| crystal | system | functional | remark | result |
|---|---|---|---|---|
| amorphous gallium-zinc oxide (1:2 Ga:Zn) | interstitial H (charge 0; as H on metal; nearest metals Zn at 1.8 Å, Zn at 2.3 Å, Zn at 2.4 Å, Ga at 2.7 Å and Ga at 2.8 Å) | r²SCAN | not checked against measurements; a learned potential made the glass; the structure isn't a minimum in HSE06; this form is never the stable one in HSE06 | standard deviation of the complete electron paramagnetic resonance line shape from hyperfine coupling to indium, gallium and hydrogen nuclei 18.0 mT; root-mean-square width of the entire electron spin resonance spectrum arising from indium, gallium and hydrogen hyperfine interactions (neglecting the nucleus that broadens it most) 1.8 mT; fractional spin participation ratio in a supercell of approximately 160 atoms 0.030 |
| amorphous indium-gallium oxide (1:1 In:Ga) | O vacancy holding one H (charge 0; as H on metal; the missing O was bonded to 3 In; nearest metals In at 1.9 Å, In at 2.1 Å, Ga at 3.2 Å, In at 3.3 Å and In at 3.5 Å) | r²SCAN | not checked against measurements; a learned potential made the glass; it may ionize in a larger cell; this form is never the stable one in HSE06 | standard deviation of the complete electron paramagnetic resonance line shape from hyperfine coupling to indium, gallium and hydrogen nuclei 784.6 mT; root-mean-square width of the entire electron spin resonance spectrum arising from indium, gallium and hydrogen hyperfine interactions (neglecting the nucleus that broadens it most) 23.0 mT; fractional spin participation ratio in a supercell of approximately 180 atoms 0.025 |
| amorphous indium-zinc oxide (2:1 In:Zn) | O vacancy holding one H (charge 0; as H on metal; the missing O was bonded to 3 In; nearest metals In at 2.0 Å, In at 2.0 Å, In at 2.7 Å, In at 3.4 Å and In at 3.5 Å) | r²SCAN | not checked against measurements; a learned potential made the glass; it may ionize in a larger cell; this form is never the stable one in HSE06 | standard deviation of the complete electron paramagnetic resonance line shape from hyperfine coupling to indium, gallium and hydrogen nuclei 260.8 mT; root-mean-square width of the entire electron spin resonance spectrum arising from indium, gallium and hydrogen hyperfine interactions (neglecting the nucleus that broadens it most) 73.7 mT; fractional spin participation ratio in a supercell of approximately 170 atoms 0.055 |
| amorphous gallium-zinc oxide (2:1 Ga:Zn) | O vacancy (charge +1; the missing O was bonded to 2 Ga and 1 Zn; nearest metals Zn at 1.9 Å, Ga at 2.1 Å, Ga at 2.3 Å, Ga at 3.5 Å and Zn at 3.8 Å) | HSE06 on r²SCAN geometries | not checked against measurements; a learned potential made the glass; this form is never the stable one in HSE06 | standard deviation of the complete electron paramagnetic resonance line shape from hyperfine coupling to indium, gallium and hydrogen nuclei 62.3 mT; root-mean-square width of the entire electron spin resonance spectrum arising from indium, gallium and hydrogen hyperfine interactions (neglecting the nucleus that broadens it most) 2.4 mT; fractional spin participation ratio in a supercell of approximately 170 atoms 0.036 |
| amorphous In-Ga-Zn-O (In:Ga:Zn = 2:1:2) | O vacancy holding one H (charge 0; as H on metal; the missing O was bonded to 2 In and 2 Zn; nearest metals Zn at 1.9 Å, In at 2.1 Å, In at 2.3 Å, Zn at 2.4 Å and Ga at 2.7 Å) | HSE06 on r²SCAN geometries | not checked against measurements; a learned potential made the glass; it may ionize in a larger cell; this form is never the stable one in HSE06 | standard deviation of the complete electron paramagnetic resonance line shape from hyperfine coupling to indium, gallium and hydrogen nuclei 104.0 mT; root-mean-square width of the entire electron spin resonance spectrum arising from indium, gallium and hydrogen hyperfine interactions (neglecting the nucleus that broadens it most) 11.3 mT; fractional spin participation ratio in a supercell of approximately 160 atoms 0.035 |
| amorphous In-Ga-Zn oxide (In:Ga:Zn = 1:2:1) | O vacancy (charge +1; the missing O was bonded to 1 In, 1 Ga and 1 Zn; nearest metals Ga at 1.9 Å, Zn at 2.3 Å, In at 2.5 Å, Ga at 3.2 Å and Zn at 3.2 Å) | LAK on r²SCAN geometries | not checked against measurements; a learned potential made the glass; this form is never the stable one in HSE06 | standard deviation of the complete electron paramagnetic resonance line shape from hyperfine coupling to indium, gallium and hydrogen nuclei 86.5 mT; root-mean-square width of the entire electron spin resonance spectrum arising from indium, gallium and hydrogen hyperfine interactions (neglecting the nucleus that broadens it most) 22.5 mT; fractional spin participation ratio in a supercell of approximately 170 atoms 0.039 |
| amorphous In-Ga-Zn oxide (In:Ga:Zn = 5:1:3) | O vacancy (charge +1; the missing O was bonded to 1 Ga and 2 Zn; nearest metals Ga at 1.8 Å, Zn at 2.0 Å, Zn at 2.2 Å, In at 2.9 Å and Ga at 3.4 Å) | HSE06 on r²SCAN geometries | not checked against measurements; a learned potential made the glass; this form is never the stable one in HSE06 | standard deviation of the complete electron paramagnetic resonance line shape from hyperfine coupling to indium, gallium and hydrogen nuclei 37.1 mT; root-mean-square width of the entire electron spin resonance spectrum arising from indium, gallium and hydrogen hyperfine interactions (neglecting the nucleus that broadens it most) 7.9 mT; fractional spin participation ratio in a supercell of approximately 170 atoms 0.056 |
| non-crystalline InGaZnO4 | O vacancy holding one H (charge 0; as H on metal; the missing O was bonded to 1 In, 1 Ga and 1 Zn; nearest metals Ga at 1.6 Å, In at 1.8 Å, Ga at 2.6 Å, Ga at 3.5 Å and Ga at 3.6 Å) | HSE06 on r²SCAN geometries | not checked against measurements; a learned potential made the glass; the structure isn't a minimum in HSE06; this form is never the stable one in HSE06 | standard deviation of the complete electron paramagnetic resonance line shape from hyperfine coupling to indium, gallium and hydrogen nuclei 232.7 mT; root-mean-square width of the entire electron spin resonance spectrum arising from indium, gallium and hydrogen hyperfine interactions (neglecting the nucleus that broadens it most) 11.7 mT; fractional spin participation ratio in a supercell of approximately 170 atoms 0.043 |
| amorphous Ga-Zn oxide (Ga:Zn = 1:1) | O vacancy holding one H (charge 0; as H on metal; the missing O was bonded to 2 Ga and 1 Zn; nearest metals Ga at 1.8 Å, Zn at 2.0 Å, Ga at 2.9 Å, Zn at 3.0 Å and Zn at 3.1 Å) | HSE06 on r²SCAN geometries | not checked against measurements; a learned potential made the glass; this form is never the stable one in HSE06 | standard deviation of the complete electron paramagnetic resonance line shape from hyperfine coupling to indium, gallium and hydrogen nuclei 95.2 mT; root-mean-square width of the entire electron spin resonance spectrum arising from indium, gallium and hydrogen hyperfine interactions (neglecting the nucleus that broadens it most) 5.3 mT; fractional spin participation ratio in a supercell of approximately 160 atoms 0.036 |
| amorphous In-Ga-Zn-O (In:Ga:Zn = 1:3:2) | O vacancy (charge +1; the missing O was bonded to 3 Ga; nearest metals Ga at 1.7 Å, Ga at 1.7 Å, Zn at 3.1 Å, Ga at 3.3 Å and Zn at 3.3 Å) | LAK on r²SCAN geometries | not checked against measurements; a learned potential made the glass; this form is never the stable one in HSE06 | standard deviation of the complete electron paramagnetic resonance line shape from hyperfine coupling to indium, gallium and hydrogen nuclei 81.3 mT; root-mean-square width of the entire electron spin resonance spectrum arising from indium, gallium and hydrogen hyperfine interactions (neglecting the nucleus that broadens it most) 10.8 mT; fractional spin participation ratio in a supercell of approximately 170 atoms 0.041 |
| amorphous In-Ga-Zn-O (In:Ga:Zn = 2:1:1) | interstitial H (charge 0; as H on metal; nearest metals Zn at 1.7 Å, In at 2.5 Å, Ga at 2.6 Å, In at 2.7 Å and In at 2.7 Å) | LAK on r²SCAN geometries | not checked against measurements; a learned potential made the glass; this form is never the stable one in HSE06 | standard deviation of the complete electron paramagnetic resonance line shape from hyperfine coupling to indium, gallium and hydrogen nuclei 19.7 mT; root-mean-square width of the entire electron spin resonance spectrum arising from indium, gallium and hydrogen hyperfine interactions (neglecting the nucleus that broadens it most) 13.4 mT; fractional spin participation ratio in a supercell of approximately 170 atoms 0.037 |
| amorphous indium-zinc oxide (1:1 In:Zn) | O vacancy (charge +1; the missing O was bonded to 3 In and 1 Zn; nearest metals Zn at 1.8 Å, In at 2.1 Å, In at 2.1 Å, In at 2.9 Å and In at 3.1 Å) | LAK on r²SCAN geometries | not checked against measurements; a learned potential made the glass; it may ionize in a larger cell; this form is never the stable one in HSE06 | standard deviation of the complete electron paramagnetic resonance line shape from hyperfine coupling to indium, gallium and hydrogen nuclei 147.4 mT; root-mean-square width of the entire electron spin resonance spectrum arising from indium, gallium and hydrogen hyperfine interactions (neglecting the nucleus that broadens it most) 12.3 mT; fractional spin participation ratio in a supercell of approximately 160 atoms 0.078 |
| amorphous In-Ga oxide (In:Ga = 3:1) | O vacancy (charge +1; the missing O was bonded to 3 In and 1 Ga; nearest metals Ga at 1.7 Å, In at 1.9 Å, In at 2.4 Å, In at 3.2 Å and Ga at 3.4 Å) | r²SCAN | not checked against measurements; a learned potential made the glass; it may ionize in a larger cell; this form is never the stable one in HSE06 | standard deviation of the complete electron paramagnetic resonance line shape from hyperfine coupling to indium, gallium and hydrogen nuclei 290.3 mT; root-mean-square width of the entire electron spin resonance spectrum arising from indium, gallium and hydrogen hyperfine interactions (neglecting the nucleus that broadens it most) 47.8 mT; fractional spin participation ratio in a supercell of approximately 180 atoms 0.061 |
| amorphous In-Ga-Zn-O (In:Ga:Zn = 3:1:2) | interstitial H (charge 0; as H on metal; nearest metals Zn at 1.9 Å, In at 2.1 Å, In at 2.4 Å, Zn at 2.8 Å and In at 3.3 Å) | HSE06 on r²SCAN geometries | not checked against measurements; a learned potential made the glass; the structure isn't a minimum in HSE06; this form is never the stable one in HSE06 | standard deviation of the complete electron paramagnetic resonance line shape from hyperfine coupling to indium, gallium and hydrogen nuclei 38.0 mT; root-mean-square width of the entire electron spin resonance spectrum arising from indium, gallium and hydrogen hyperfine interactions (neglecting the nucleus that broadens it most) 19.7 mT; fractional spin participation ratio in a supercell of approximately 170 atoms 0.036 |
| amorphous gallium-zinc oxide (5:1 Ga:Zn) | O vacancy (charge +1; the missing O was bonded to 3 Ga and 1 Zn; nearest metals Ga at 1.7 Å, Ga at 2.1 Å, Ga at 2.1 Å, Zn at 2.7 Å and Ga at 3.5 Å) | HSE06 on r²SCAN geometries | not checked against measurements; a learned potential made the glass; this form is never the stable one in HSE06 | standard deviation of the complete electron paramagnetic resonance line shape from hyperfine coupling to indium, gallium and hydrogen nuclei 64.5 mT; root-mean-square width of the entire electron spin resonance spectrum arising from indium, gallium and hydrogen hyperfine interactions (neglecting the nucleus that broadens it most) 9.3 mT; fractional spin participation ratio in a supercell of approximately 170 atoms 0.040 |
| amorphous In-Ga-Zn-O (In:Ga:Zn = 5:1:6) | O vacancy holding one H (charge 0; as H on metal; the missing O was bonded to 2 In and 2 Zn; nearest metals In at 1.8 Å, In at 2.0 Å, In at 2.5 Å, Zn at 2.5 Å and Zn at 2.8 Å) | r²SCAN | not checked against measurements; a learned potential made the glass; it may ionize in a larger cell; this form is never the stable one in HSE06 | standard deviation of the complete electron paramagnetic resonance line shape from hyperfine coupling to indium, gallium and hydrogen nuclei 285.9 mT; root-mean-square width of the entire electron spin resonance spectrum arising from indium, gallium and hydrogen hyperfine interactions (neglecting the nucleus that broadens it most) 82.0 mT; fractional spin participation ratio in a supercell of approximately 160 atoms 0.073 |